DFT results

A nearest-neighbor As_Si–V_Si pair in 4H-silicon carbide (4H host, -1 charge state, spin-1 center on two quasi-cubic Si sites, symmetry close to C1) was studied in PBEsol on HSE06 geometries (remark: such values missed their lab check; not corrected for spin contamination; D's sign means little), where its axial ZFS D_SS from the spin-spin interaction alone equals -1736 MHz and its magnitude of the transverse zero-field splitting from dipolar spin-spin coupling alone equals 535 MHz.